Simulation summary

HSE06 on r²SCAN geometries predicts that an O atom (bonded to 2 In and 2 Zn at 1.93 to 2.28 Å) in InGaZnO₄ in a low-density amorphous state at 5.24 g/cm³ (defect-free, melt-quenched sample 3) (remark: such values missed their lab check; a learned potential made the glass) has a quadrupole coupling C_Q of ¹⁷O of -2.36 MHz. HSE06 on r²SCAN geometries predicts that an O atom (bonded to 2 In and 2 Zn; 3.99 Å from the defect) at an O vacancy (charge +2; the missing O was bonded to 3 In; nearest metals In at 2.3 Å, In at 2.6 Å, In at 2.6 Å, Zn at 2.9 Å and In at 2.9 Å) in amorphous mixed oxide of indium, gallium and zinc in the atomic proportions 5:1:3 (remark: such values missed their lab check; a learned potential made the glass) has a quadrupole coupling C_Q of ¹⁷O of 2.85 MHz. LAK on r²SCAN geometries predicts that an O atom (bonded to 2 In and 2 Zn; 3.98 Å from the defect) at an O vacancy holding one H (charge +1; as H on metal; the missing O was bonded to 3 In; nearest metals In at 2.0 Å, In at 2.3 Å, In at 2.5 Å, Zn at 3.6 Å and In at 3.7 Å) in amorphous mixed oxide of indium, gallium and zinc in the atomic proportions 3:1:2 (remark: such values missed their lab check; a learned potential made the glass) has a quadrupole coupling C_Q of ¹⁷O of -2.57 MHz. DFT (r2SCAN) predicts that an O atom (bonded to 4 In; 3.69 Å from the defect) at interstitial H (charge -1; as a hydroxyl; nearest metals In at 2.8 Å, In at 2.8 Å, In at 2.9 Å, In at 3.0 Å and In at 3.1 Å) in amorphous mixed oxide of indium, gallium and zinc in the atomic proportions 2:1:1 (remark: such values missed their lab check; a learned potential made the glass; it may ionize in a larger cell; metals trap two of the electrons, and in HSE06 such forms are almost never as stable as charge +1; includes a lasting rearrangement of the glass) has a quadrupole coupling C_Q of ¹⁷O of -1.69 MHz and a field-gradient asymmetry η of 0.75. LAK on r²SCAN geometries predicts that an O atom (bonded to 3 Ga; 2.92 Å from the defect) at interstitial H (charge -1; as H on metal; nearest metals Ga at 1.5 Å, Ga at 2.3 Å, Ga at 3.0 Å, Ga at 3.4 Å and Ga at 3.5 Å) in Ga₂O₃ in the amorphous phase (remark: such values missed their lab check; a learned potential made the glass; usually not the lowest form at this charge; includes a lasting rearrangement of the glass) has a quadrupole coupling C_Q of ¹⁷O of 3.75 MHz.